DFT results

Calculations on the PdAu2Sn6 (100) surface (C2/m, #12) (d_slab = 10.1 Å) with DFT-r2SCAN yield a work function of 4.47 eV.